Computed values

Within r2SCAN meta-GGA, CuGa2AsS2 [I-4m2] is found to have a phonon thermal conductivity κ_ph in the direction where it is highest, from the Boltzmann equation with r2SCAN at room temperature of 11.43 W/m·K and a r2SCAN gain in phonon thermal conductivity at room temperature with all elements monoisotopic of 0.75 %.
tetragonal Au₄Cd₉ [No. 139] was studied in r2SCAN meta-GGA, where its computed band gap equals 0.00 eV.
Within r2SCAN meta-GGA, a (111)-oriented surface of double perovskite F₆InK₂Li (remark: perhaps lowered by a distortion) is found to have a surface energy γ of 0.93 J/m2.
tetragonal Ag₅Mg₄Na [No. 123] was studied in r2SCAN meta-GGA, where its magnetic moment per atom equals 0.00 μB/atom.
Within r2SCAN+rVV10, tetragonal SnV₈ [No. 139] is found to have a density ρ of 6.88 g cm⁻³, an E_hull (compound itself excluded from the hull) of 29 meV atom⁻¹, an E_coh of 4.78 eV/atom and a density of states at the Fermi level of 1.10 per eV per atom.
triclinic AsBi₃Mo₂O₁₂ [No. 1] was studied in r2SCAN meta-GGA, where its G-modulus equals 36 GPa and its Young's modulus E equals 87 GPa.
orthorhombic K₂O₅Zr₂ [No. 52] was studied in Meep, on r2SCAN+rVV10 with the gap of HSE06, where its efficiency of one zone of a flat lens at a wavelength of 532 nm equals 20.9 %.
V-phase Nb₄Ni₄Si₇ was studied in r2SCAN meta-GGA, where its second-largest principal plasma energy ħω_p as a fraction of the largest equals 0.97, its solar absorptance α_s (flat surface) equals 45 %, its visible light transmittance of a film 10 nm thick equals 25.4 %, its plasmonic figure of merit −ε′/ε″ at 555 nm equals 0.00, its optical reflectivity at a wavelength of 555 nm equals 51 % and its reflectance contrast between polarisations at 555 nm equals 0 points.
monoclinic AsC₂Th₂ [No. 12] was studied in r2SCAN meta-GGA, where its G-modulus equals 56 GPa and its Young's modulus E equals 144 GPa.
Within r2SCAN+rVV10, monoclinic NaTe₂Tl₃ [No. 12] is found to have a bulk elastic modulus of 13 GPa.
A (310)-oriented surface of tetragonal CSe₄Y₅ [No. 87] was studied in r2SCAN+rVV10, where its work function φ equals 2.60 eV.
Within r2SCAN meta-GGA, Mg2Te3O8 [C2/c] is found to have a computed band gap of 3.92 eV.